DFT results

compound & case & theory & remark & d31 [pm/V] & d32 [pm/V] & d15 [pm/V] & d24 [pm/V] \\
\hline
polar orthorhombic (Pca21) Hf0.5Zr0.5O2 with Y on 9.38% of the cation sites and V on 9.38% of the cation sites & stress-free, one quasi-random Hf13Zr13Y3V3O64 cell, single domain, axis 1 the long one and 3 along the polarization as counted from fluorite & r2SCAN+rVV10 & not checked against measurements; the polar phase is strongly distorted; uncertain, as one strain is very soft & -30.7 & -17.5 & -176.8 & -5.9 \\
polar orthorhombic (Pca21) Hf₀.₅Zr₀.₅O₂ with Sc on 6.25% of the cation sites and P on 6.25% of the cation sites & at zero stress, single quasirandom Hf₁₄Zr₁₄Sc₂P₂O₆₄ supercell without domain walls, tensor axes: 1 long axis, 3 along P (P = 0 in fluorite) & DFT-PBEsol & not checked against measurements; uncertain, as one strain is very soft; linear only in small strains & -0.9 & -4.0 & 2.7 & 10.6 \\